First-principles data

r2SCAN predicts that Zr8C4N3 in C2/m has a K0 of 221 GPa.
r2SCAN gives Cu2MgGeSe4 in I-42m a K0 of 63 GPa.
r²SCAN+U predicts that Mg2CoTa2O8 in C2/c has a K0 of 118 GPa.
r²SCAN+D4 predicts that NbTeSe in P21/m has a K0 of 32 GPa.
PBEsol gives ZrCoP in Pnma a K0 of 214 GPa.
r2SCAN predicts that La3WSi6O18 in P3 has a K0 of 75 GPa.
r2SCAN gives TaOs3 in Pm-3m a K0 of 358 GPa.
r2SCAN gives ZrMn6GaSn5 in P-6m2 a K0 of 70 GPa.
r2SCAN predicts that Ba3Cu2O6 in I4/mmm has a K0 of 100 GPa.
r²SCAN+rVV10 predicts that Bi4Te3Se3 in R3m has a K0 of 31 GPa.
r2SCAN predicts that NaYI4 in P2/c has a K0 of 8 GPa.
r²SCAN+U+rVV10 gives ilmenite-type MnSnO3 in R-3 a K0 of 164 GPa. Experimentally, MnSnO3 (perovskite, Pnma) has a bulk modulus of 196 GPa (high-pressure phase, extrapolated to zero pressure, diamond-anvil powder XRD).